Simulation summary

* clinoenstatite-type MgGeO<sub>3</sub>, uniaxial [001] strain of +4.5%: PBE hole effective mass (harmonic mean over directions) 2.232 m0, strain energy E<sub>s</sub> 13.16 meV/atom, applied uniaxial stress (σ > 0 for tension) 8.542 GPa
* Ga<sub>5</sub>AlAs<sub>6</sub> (Cm), biaxially strained by -0.75% in the (001) plane: PBE hole effective mass (harmonic mean over directions) 0.076 m0, strain energy E<sub>s</sub> 1.269 meV/atom, mean biaxial stress (tension positive) -1.135 GPa
* HfZrSnGeO8 (Pm): GLLB-SC hole effective mass (harmonic mean over directions) 2.428 m0
* GeBi<sub>3</sub>SbS<sub>7</sub> (P3m1): GLLB-SC hole effective mass (harmonic mean over directions) 0.462 m0